First-principles data

- SrPt3P [I4mm], using the CaPt3P cell parameters: r2SCAN meta-GGA ρ(300 K) 46.4 μΩ cm
- GaRh3 [I4/mmm]: DFT (PBEsol) ρ(300 K) 30.5 μΩ cm
- ScTiB4 [Immm]: r2SCAN meta-GGA ρ(300 K) 7.5 μΩ cm
- nickel diarsenide [Pnnm], using the NiP2 cell parameters: DFT (PBEsol) ρ(300 K) 11.9 μΩ cm
- LaPd5P [P4/mmm]: DFT (PBEsol) ρ(300 K) 32.9 μΩ cm
- Y4NiCu3 [P4/mmm]: r2SCAN meta-GGA ρ(300 K) 22.5 μΩ cm
- BaAuZn2Si [I4mm]: r2SCAN meta-GGA ρ(300 K) 21.4 μΩ cm
- RuIr3 [Pmmm]: DFT (PBEsol) ρ(300 K) 5.7 μΩ cm
- Y2Cu2In [Immm]: r2SCAN meta-GGA ρ(300 K) 38.5 μΩ cm
- MgSc2Se [R-3m]: DFT (PBEsol) ρ(300 K) 35.6 μΩ cm
- HfRhP [P-62m]: r2SCAN meta-GGA (remark: doubtful) ρ(300 K) 212.7 μΩ cm
- ordered Mo0.375W0.625 [I-4m2]: DFT (PBEsol) ρ(300 K) 5.8 μΩ cm
- titanium mononitride: r2SCAN meta-GGA ρ(300 K) 16.6 μΩ cm [expt.: resistivity 21.7 μΩ cm (fcc, 293 K)]
- SrYRu2Ge2 [P4mm], on the lattice of SrCaRu2Ge2: DFT (PBEsol) ρ(300 K) 86.2 μΩ cm
- La2CdAl7 [P4mm]: r2SCAN meta-GGA ρ(300 K) 36.3 μΩ cm
- CaYCuZn [F-43m]: r2SCAN meta-GGA ρ(300 K) 24.1 μΩ cm